DFT results

crystal  symmetry  system  theory  energy relative to the lonsdaleite phase [meV atom⁻¹]
4H-Ge  P63/mmc  started as P63/mmc  Tersoff (force field)  0.000